Computed values

Formula & Space group & System & Theory & Average DOS within approximately ±0.4 eV of the Fermi level [states/eV per atom] \\
\hline
Al$_{5}$PdY & P4/mmm & neutral missing aluminum atom (12-fold site), 28-atom supercell & mBEEF & 0.273 \\
Ni$_{2}$SnTi$_{2}$ & P4$_{2}$/mnm & neutral missing tin atom, 40-atom supercell & optPBE-vdW & 0.755 \\